compound; system; theory; result
P21/c monoclinic HfO2 doped with Ce on 6.25% of cation sites, dopants filling adjacent cation planes in turn, planes normal to b of the polar phase; Hf30Ce2O64 supercell, zero stress; r2SCAN+rVV10; "mean Z* of Ce 5.43 e; mean Z* of Hf 5.17 e; mean Z* of O -2.59 e"
Ce-doped polar orthorhombic ZrO2 (Pca2₁) with Ce on 12.5% of cation sites; (001) growth plane, 0% biaxial strain, disorder represented by a single quasi-random Zr28Ce4O64 supercell; r2SCAN+rVV10; "mean Z* of Ce 5.57 e; mean Z* of Zr 5.44 e; mean Z* of O -2.73 e"
monoclinic (P21/c) ZrO2 with Ce on 6.25% of the cation sites; clamped to the polar phase's (111) plane at +3% biaxial strain, in its own lowest orientation, one quasi-random Zr30Ce2O64 cell; r2SCAN+rVV10; "mean Z* of Ce 5.60 e; mean Z* of Zr 5.34 e; mean Z* of O -2.68 e"